* AsOF (Cc), Ge substituting for As, 1 in 12: optB86b-vdW net spin moment of the cell 1 μB
* rhombohedral Fe-Cl boracite, neutral boron vacancy defect (site 3 of 3), 48 atoms/cell: DFT (r2SCAN) net spin moment of the cell 27 μB, largest spin moment on one atom 3.718 μB
* cotunnite-type calcium difluoride, erbium atom occupying a calcium lattice site, 1-in-8 replacement: DFT (PBEsol) net spin moment of the cell 2.031 μB, largest spin moment on one atom 2.077 μB
* H2Pb3O3I2 (P-1), neutral I vacancy (1-fold site), 40-atom cell: r2SCAN+rVV10 net spin moment of the cell 1 μB, largest spin moment on one atom 0.120 μB
* Rb₂ZrCl₄Br₂ (No. 87), indium atom occupying a zirconium lattice site, 1-in-4 replacement: SCAN0 (remark: doubtful) net spin moment of the cell 1 μB
* Ba₃HfSn₂O₉ (No. 164), bismuth atom occupying a tin lattice site, 16.7% Bi doping: TASK net spin moment of the cell 0.999 μB, largest spin moment on one atom 0.215 μB
* Mn₂AgSnSe₄ (No. 121), neutral tin vacancy defect, 32 atoms/cell: hybrid DFT (HSE06) net spin moment of the cell 0.000 μB, largest spin moment on one atom 4.363 μB
* CdMnBr4 (R-3m), neutral Br vacancy (next to 3 Cd), 24-atom cell: rev-vdW-DF2 (remark: doubtful: the moment doesn't fit the electron count, so bands are partly filled on this k-mesh) net spin moment of the cell 20.55 μB, largest spin moment on one atom 4.416 μB
* α-silver aluminium oxide, molybdenum atom occupying an aluminum lattice site, 1-in-7 replacement: DFT (r2SCAN) net spin moment of the cell 3 μB
* Ga₂Al₄N₃P₃ (No. 8), iron atom occupying a gallium lattice site (4-fold site), 1-in-4 replacement: r2SCAN+rVV10 net spin moment of the cell 5 μB, largest spin moment on one atom 3.572 μB
* Zn₂HfO₄ (No. 74), antimony atom occupying a zinc lattice site (4-fold site), 1-in-8 replacement: BEEF-vdW net spin moment of the cell 0.999 μB, largest spin moment on one atom 0.285 μB
* scheelite-type BaWO4 (I41/a), Ga substituting for W, 1 in 4: DFT (PBEsol) net spin moment of the cell 2.999 μB, largest spin moment on one atom 0.551 μB
* Mo3S2SeTe3 (Cm), Fe substituting for Mo (next to 1 S, 2 Se and 3 Te), 1 in 15: r2SCAN+rVV10 net spin moment of the cell 2 μB, largest spin moment on one atom 2.341 μB
* HfZrVS₆ (No. 146), neutral hafnium vacancy defect, 36 atoms/cell: DFT (PBEsol) net spin moment of the cell 0.000 μB, largest spin moment on one atom 0.000 μB
* orthorhombic copper metagermanate (No. 51), selenium atom occupying a germanium lattice site, 12.5% Se doping: r2SCAN+rVV10 (remark: not the ground state) net spin moment of the cell 8 μB, largest spin moment on one atom 0.715 μB
* WPbO₄ (No. 198), bismuth atom occupying a tungsten lattice site, 1-in-4 replacement: DFT (PBEsol) net spin moment of the cell 0.995 μB, largest spin moment on one atom 0.186 μB
* BaP3 (C2/m), Sn substituting for P (3-fold site), 1 in 24: hybrid DFT (HSE06) (remark: doubtful) net spin moment of the cell 0.500 μB, largest spin moment on one atom 0.055 μB
* Zr₂VS₄Te₂ (No. 8), neutral vanadium antisite on the zirconium site (4-fold site), 27 atoms/cell: HISS net spin moment of the cell 5.989 μB, largest spin moment on one atom 1.813 μB
* AlB2PAs2 (Imm2), neutral As vacancy, 30-atom cell: DFT (r2SCAN) net spin moment of the cell 1 μB, largest spin moment on one atom 0.229 μB
* triclinic CuWO4 (P-1), Ag substituting for W, 1 in 4: optB88-vdW (remark: not the ground state; doubtful) net spin moment of the cell 0.100 μB, largest spin moment on one atom 0.030 μB
* dimagnesium silicate (No. 164), beryllium atom occupying a silicon lattice site, 1-in-6 replacement: r2SCAN+D3(BJ) net spin moment of the cell 2 μB, largest spin moment on one atom 0.465 μB
* HgC₄N₂H₄Br₂ (No. 12), neutral nitrogen vacancy defect, 26 atoms/cell: DFT (LDA) net spin moment of the cell 0.996 μB, largest spin moment on one atom 0.204 μB
* CaTiP₂O₈ (No. 12), neutral phosphorus vacancy defect, 36 atoms/cell: MGGAC net spin moment of the cell 1.005 μB, largest spin moment on one atom 0.358 μB
* NaAuO2 (Cmcm), neutral Au vacancy, 48-atom cell: vdW-DF2 net spin moment of the cell 2.995 μB, largest spin moment on one atom 0.427 μB
* Li₄RuH₆ (No. 167), neutral hydrogen vacancy defect, 44 atoms/cell: r2SCAN+rVV10 net spin moment of the cell 1 μB, largest spin moment on one atom 0.169 μB
* Cu₂InAlO₄ (No. 51), neutral copper antisite on the indium site, 32 atoms/cell: WC (remark: doubtful: the moment doesn't fit the electron count, so bands are partly filled on this k-mesh) net spin moment of the cell 1.577 μB, largest spin moment on one atom 0.601 μB
* BeP2 (C2/c), V substituting for P (site 1 of 5), 1 in 16: r2SCAN+rVV10 net spin moment of the cell 4 μB, largest spin moment on one atom 2.625 μB
* Li₂TlGaSe₄ (No. 82), neutral gallium vacancy defect, 64 atoms/cell: DFT (r2SCAN) net spin moment of the cell 1 μB, largest spin moment on one atom 0.194 μB
* AlB₄N₅ (No. 44), carbon atom occupying a nitrogen lattice site (next to 3 B), 1-in-25 replacement: r2SCAN+D4 net spin moment of the cell 1 μB, largest spin moment on one atom 0.310 μB
* SiO2 (C2/m), H substituting for O (site 4 of 8), 1 in 24: DFT (r2SCAN) net spin moment of the cell 1 μB, largest spin moment on one atom 0.097 μB
* wurtzite-derived zinc silicon nitride, silver atom occupying a zinc lattice site, 1-in-8 replacement: r2SCAN+D4 net spin moment of the cell 1 μB, largest spin moment on one atom 0.266 μB
* InGaAl4As6 (Cm), neutral As vacancy (site 2 of 6), 36-atom cell: vdW-DF-C09 (remark: doubtful: the moment doesn't fit the electron count, so bands are partly filled on this k-mesh) net spin moment of the cell 0.661 μB, largest spin moment on one atom 0.132 μB